Calculated properties

## HfZrO4 (Pc), Ti on Hf's site, net spin 1 μB at charge -1 and 2 μB at charge -2
HISS + one-dimensional multiphonon theory with HSE06 coupling results
remark: such values missed their lab check badly, and real capture can be far faster
direct multiphonon capture cross-section at 300 K (electron capture at charge -1): 6.5e-17 cm²

## w-aluminum nitride, C dopant on an Al site, total magnetization (μB): 1 for q = -2, 0 for q = -3, metastable minimum for q = -2
HISS + one-dimensional multiphonon theory with HSE06 coupling results
remark: one charge is never the lowest (negative U); such values missed their lab check badly, and real capture can be far faster
direct multiphonon capture cross-section at 300 K (electron capture at charge -2): 8.3e-21 cm²